Computed values

Calculations on TiCrIrZn [F-43m] with PBEsol yield an energy of formation of -0.35 eV per atom. With LDA, we obtain for Ag2 Hg1 S3 Se1 Si1 [Cm] (remark: doubtful: it includes the strain energy of another functional's geometry) an energy of formation of -0.36 eV per atom. With PBEsol, we obtain for ReFe [C2/m] an energy of formation of 0.02 eV per atom. Calculations on Ag1 Ni2 Pt2 Ru3 [P1] with PET-OMat-S (machine-learned potential) yield an energy of formation of 0.19 eV per atom.